At the HSE06 ΔSCF on r2SCAN+rVV10 geometries level, a C atom (in C3H6O; bonded to O and 2 C, and to C of the surface) of reacted acetone (turned into C4H9O (with CH3 from the slab, on Si)) on a-SiO2 with CH3 bonded to surface Si at 4.1 groups/nm² (0.69 nm⁻² coverage) (remark: its lab check passed, but had no case like this; one small patch, and a learned potential made the glass; other products may be lower) shows a C 1s BE (vs. E_vac of the adsorbate-free surface, one-point calibration to experiment) of 292.01 eV.